When titanium-site zirconium (Zr_Ti) (site 3 of 3) in monoclinic Ti₃PtSi₄ in Pm (substituted fraction x = 1/12) is calculated with DFT (LDA), the density of states within about 0.4 eV of the Fermi energy is 0.604 states/eV per atom. We ran DFT (PBE) on neutral antisite nickel on the aluminum sublattice (Ni_Al) (site 2 of 2) in triclinic Ni₃Al₄ in P1̄ (calculated in a cell of 35 atoms) and found that its density of states within about 0.4 eV of the Fermi energy is 0.558 states/eV per atom. We ran WC on delta-WN in P-6m2 and found that its density of states within about 0.4 eV of the Fermi energy is 0.508 states/eV per atom. We ran DFT (PBEsol) on orthorhombic TiTa₂Co₉ in Cmmm and found that its density of states within about 0.4 eV of the Fermi energy is 1.206 states/eV per atom.